First-principles data

formula; case; method; remark; core-level Co 2p3/2 binding-energy shift (relative to the substrate's own line) [eV]
adsorbate-free Co(0001); "surface Co atom (bonded to 9 Co, and to I of the adsorbate; level with the adsorbate-free surface's top heavy atom; one of 10 alike) beside reacted SiI4 (split into Si (on Co) and 4 × I (on Co)), surface coverage 1.19 nm⁻²"; RPBE ΔSCF on r²SCAN+rVV10 geometries; "its lab check passed, but had no case like this; other products may be lower; about the mean of a spin-split line"; -0.18